Calculated properties

Q: What does r2SCAN give for orthorhombic NdNiC2 in Amm2?
A: The K0 is 154 GPa.

Task: estimate the r2SCAN result for orthorhombic Y3Co4 in Immm.
Answer: K0 85 GPa

Q: What does r2SCAN give for orthorhombic HfVTc in Imma?
A: The K0 is 204 GPa.

Q: What does r2SCAN give for monoclinic Fe3Al8 in C2/c?
A: The K0 is 114 GPa.

Task: estimate the r2SCAN result for hexagonal Mn5Ge3 in P63/mcm.
Answer: K0 104 GPa

Task: estimate the r²SCAN+U result for BiFeO4 in I41md.
Answer: K0 169 GPa

Q: What does r2SCAN give for Mn6FeZnN2 in P4/mmm?
A: The K0 is 137 GPa.

Q: What does r²SCAN+rVV10 give for rhombohedral Na4BaSb2 in R-3m?
A: The K0 is 25 GPa.

Task: estimate the r²SCAN+U result for MgNiAs2O6 in P1.
Answer: K0 95 GPa

Q: What does r²SCAN+U+rVV10 give for CaV3O8 in C2/m?
A: The K0 is 71 GPa.

Q: What does r2SCAN give for ZnCN2 in I-42d?
A: The K0 is 79 GPa.

Q: What does r2SCAN give for orthorhombic Ba3Al2P4 in Pnma?
A: The K0 is 45 GPa.